DFT results

| Crystal | Symmetry | Case | Method | Result |
|---|---|---|---|---|
| Ti12Cu3Ni | I4/mmm | -1% uniaxial deformation along [110] | PBEsol | DOS near E_F (about ±0.4 eV) 1.033 states/eV per atom; ΔE vs. the undeformed cell 0.440 meV/atom; uniaxial tensile stress (negative in compression) -0.957 GPa |
| TiTa4Fe5 | P4/mmm | -2.4% (001) biaxial strain | EAM (force field) | ΔE vs. the undeformed cell 3.867 meV/atom; avg. in-plane stress (+ = tension) -1.548 GPa |